LAK on r²SCAN geometries predicts that an H atom (of a hydroxyl; nearest O at 0.971 and 2.13 Å; its O has Ga at 1.89 Å (which has 4 O), Zn at 2.01 Å (5 O)) at interstitial H (charge +1; as a hydroxyl; nearest metals Zn at 2.2 Å, Ga at 2.4 Å, In at 2.7 Å, Ga at 2.8 Å and In at 2.9 Å) in amorphous-phase InGaZnO4 (remark: such values missed their lab check, which had only other elements; a learned potential made the glass) has a ²H quadrupole coupling constant C_Q of 0.282 MHz and an asymmetry parameter η of the electric field gradient tensor of 0.04.